N on O's site in amorphous InGaZnO4 of low density (4.75 g/cm³), at an O site originally bonded to Zn at 2.06 Å, In at 2.07 Å, In at 2.09 Å, Fermi level at the conduction band minimum, against ½N2 and ½O2; HSE06 (relaxed in HSE06) (remark: a learned potential made the glass; not checked against measurements, and a related check on crystals missed; one site in one model); formation energy in charge state +1 5.28 eV; formation energy in charge state 0 4.19 eV; formation energy in charge state -1 3.50 eV
the reaction CC(O)CC(CF3)O* → CC(O)CC(CF2)O* + F* on Al-terminated θ-CuAl2(001); harmonic transition-state theory on RPBE//rev-vdW-DF2 (remark: the surface itself rearranges); log10 of the forward rate constant in s⁻¹ at 200 °C 8.0; log10 of the forward rate constant in s⁻¹ at 300 °C 8.7; log10 of the forward rate constant in s⁻¹ at 400 °C 9.3; log10(k_rev/s⁻¹) at 300 °C, per site at unit coverages -1.2
O-deficient, Ba-doped monoclinic Hf0.5Zr0.5O2 (P21/c), 3.12% of cation sites holding Ba and 1.56% of O sites empty for charge neutrality, ε_xx = ε_yy = +2% referred to the polar phase's (111) plane, this phase's own lowest-energy orientation, one SQS realization, Zr16Hf15BaO63; LDA (remark: not checked against measurements); shortest edge length of the pseudo-cubic unit cell 4.917 Å; pseudocubic lattice parameter b_pc, with a_pc ≤ b_pc ≤ c_pc 5.081 Å; largest of the three pseudocubic cell lengths 5.289 Å
reaction Al(iPr-amd)(CH3)2* → Al(CH3)2* + iPr-amd* on Cu(111), iPr-amd: N,N'-diisopropylacetamidinate; RPBE//rev-vdW-DF2 (remark: the reactant is unbound in this method, so this means little); energy barrier for the surface reaction from the adsorbed initial state 1.73 eV
pristine monoclinic HfO2(-111), surface Hf atom (bonded to 6 O, and to F of the adsorbate; 0.9 Å below the adsorbate-free surface's top heavy atom; one of 2 alike) beside reacted hexafluorobutadiene (split into C4F5 (on Hf and O) and F (on Hf)), coverage 0.76 × 10¹⁴ cm⁻²; r2SCAN on r2SCAN+rVV10 geometries (remark: other products may be lower); initial-state Bader charge of Hf (no core hole) 2.70 e; net Bader charge of the core-ionized hafnium atom, core-hole charge included 2.86 e; max–min spread in initial-state Hf 4f7/2 chemical shifts among like atoms 0.35 eV
reaction Al(N(CH3)2)(EtCp)* → Al(N(CH3)2)* + (EtCp)* on Al-terminated RuAl(100); rev-vdW-DF2 (remark: this method missed its lab check); energy barrier for the surface reaction from the adsorbed initial state 0.57 eV
gaseous Co(CO)4, name: tetracarbonylcobalt; binary-encounter-Bethe (BEB) theory on Hartree-Fock orbitals with an ωB97M-V threshold (remark: not checked against measurements; Hartree-Fock's electronic state may differ from DFT's); total electron-impact ionization cross section at 8 eV 0.0147 Å²; total electron-impact ionization cross section at 10 eV 0.330 Å²; total electron-impact ionization cross section at 12 eV 0.630 Å²; total electron-impact ionization cross section at 15 eV 1.06 Å²; total electron-impact ionization cross section at 20 eV 2.39 Å²; total electron-impact ionization cross section at 30 eV 6.13 Å²
dinickel silicide (Ni2Si) (Pnma), (102)-oriented surface, outer planes as cut: Ni2/Ni2/Ni/Ni at depths of 0.0/0.3/0.8/1.2 Å, axes: 5.0 × 3.7 × 7.0 Å; rev-vdW-DF2 (remark: not checked against measurements); vacuum work function 5.05 eV [observed: Ni2Si (Pnma): work function 4.9 eV]